{"formula": "Ni3Fe", "sg": "Cmmm, no. 65", "xc": "r²SCAN", "V_zz at the Fe nucleus [×10²¹ V/m²]": -3.65, "asymmetry parameter of the electric field gradient at Fe": 0.37}
{"formula": "Al3Zn2", "sg": "C2/m, no. 12", "xc": "r²SCAN", "unscreened intraband plasma energy [eV]": 9.32, "unscreened plasma energy (minimum over polarisation directions) [eV]": 8.46, "lowest plasmon frequency [eV]": 14.65, "Q_LSP (−ε′/ε″) at 633 nm": 1.9, "solar absorptance of an opaque sample [%]": 10, "light transmittance τ_v of a 10 nm layer [%]": 9}
{"formula": "MgZn2-type Al2Ca", "xc": "r²SCAN", "g(E_F) [per eV per atom]": 0.44}
{"formula": "Zr5TaN6", "sg": "C2/m", "xc": "r²SCAN", "resistivity–mean free path product along the worst axis [×10⁻¹⁶ Ω m²]": 7.47}